At the r²SCAN+rVV10 shifted to the HSE06 gap level, C18H12N2O6 (space group P-1) shows a refractive index n at 34° from [100] (λ = 589 nm) of 1.63, a refractive index for 589 nm light polarised at an angle of 36° to the b-axis of 1.95 and a n (λ = 589 nm, E at 43° to c) of 2.32.
According to r²SCAN+rVV10, RbNaHfCl6 (space group P-31c) has a closest Hf–Cl contact distance of 2.46 Å, a closest Na–Cl contact distance of 2.76 Å and a closest Rb–Cl contact distance of 3.23 Å.
According to DFT-r2SCAN, V3SiS6 (space group P63/mcm) has a bulk modulus K of 69 GPa.
According to DFT-r2SCAN, Ba2Pt6InAl (space group R-3m) has a small-sphere absorption in water over the 400–700 nm range of 17 μm²/μm³ and a small-sphere absorption in water over the 700–1350 nm range of 4.6 μm²/μm³.
At the r²SCAN+rVV10 level, CaZnPBr (space group R-3m) shows a closest Zn–P contact distance of 2.44 Å and a closest Ca–Br contact distance of 2.85 Å.
According to r²SCAN+U, LaCrF6 (space group R-3m) has an average volume per atom of 12.2 Å³/atom.
According to r²SCAN+rVV10, LiBiSnTe3 (space group P3m1) has a m_e* in the ab plane of 0.18 m_0 and a conduction-band effective mass along c of 0.70 m_0.
According to r²SCAN+rVV10, La6Se5 (space group C2/m) has a formation energy per atom of -2.02 eV per atom.
At the DFT-r2SCAN level, Sr2HfRuO6 (space group Fm-3m) shows a formation energy per atom of -2.83 eV per atom.
According to DFT-r2SCAN, Tl3Al7S12 (space group P21) has an E_hull of 0.0 meV per atom, an E_coh of 4.20 eV per atom, a density of 3.61 g/cm^3 and a formation energy per atom including spin-orbit coupling of -1.139 eV per atom.
At the DFT-r2SCAN level, CsMgVO4 (space group P21/m) shows an average volume per atom of 20.3 Å³/atom.
According to r²SCAN+rVV10, K2TlCeS4 (space group P2/m) has a site-projected magnetic moment of Ce of 0.73 Bohr magnetons.